Simulation summary

Crystal; Space group; System; Functional; Remark; Formation enthalpy [eV atom⁻¹]; lab value
KLiTaNbO6; R3, No. 146; -; DFT-PBE; -; -2.60; -
delafossite PdCoO2; R-3m, No. 166; -; DFT-PBE; doubtful: it includes the strain energy of another functional's geometry; -0.78; -
Ag2SnMn3O8; Cmc21, No. 36; -; PBE+U; -; -1.54; -
VNi3N; Pm-3m; -; LAK; doubtful: it includes the strain energy of another functional's geometry; 0.05; -
BaCdOS; Cmcm, No. 63; -; DFT-PBEsol; -; -1.65; -
AlB7N8; Pmm2; -; r2SCAN+D4; doubtful: it includes the strain energy of another functional's geometry; -1.16; -
Mg4P2Se; P4/mmm; -; PET-OMat-S (machine-learned potential); -; -0.51; -
SnGe2O6; C2, No. 5; P1 configuration, 33% heteroatomic pairs; MACE-MPA-0 (machine-learned potential); -; -1.69; -
Ba3CoPtO6; C2/c; -; PBE+U; -; -2.27; -
Li4AgF5; C2/m, No. 12; -; DFT-PBEsol; -; -2.51; -
RhAl2Ni; P3m1, No. 156; -; DFT-r2SCAN; doubtful: it includes the strain energy of another functional's geometry; -0.27; -
wolframite-type MnMoO4; -; -; PBE+U; -; -2.12; MnMoO4 (C2/m): formation enthalpy = -284.8 kcal/mol (298 K, solution calorimetry)
NaMoS3; Pm-3m, No. 221; -; DFT (LDA); -; -0.59; -
AsSb3STe2Se3; Cm; -; MACE-MPA-0 (machine-learned potential); doubtful: it includes the strain energy of another functional's geometry; -0.10; -
Pb2SnTiO6; I4mm; -; MACE-MPA-0 (machine-learned potential); -; -1.99; -
LaSbIn2O6; P-3m1, No. 164; -; MACE-MPA-0+D3(BJ) (machine-learned potential); -; -2.10; -